First-principles data

adsorbate-free β-phase Mo2N(001), ordered monolayer of the carboxylic acid C5H10O2 (R-COOH → RCOO* + ½ H2, R = butyl), 3.69 molecules/nm², 2 per cell
functional: r2SCAN+rVV10 on rev-vdW-DF2 geometries
remark: not checked against measurements; r2SCAN+rVV10's magnetism here may be an artefact
bare-substrate work function: 3.80 eV

bare Ti(0001), ordered monolayer of the thiol C18H38S (R-SH → RS* + ½ H2, R = octadecyl), 4.49 molecules per nm², 1 per cell
functional: rev-vdW-DF2
remark: not checked against measurements; r2SCAN+rVV10's magnetism here may be an artefact
bare-substrate work function: 4.60 eV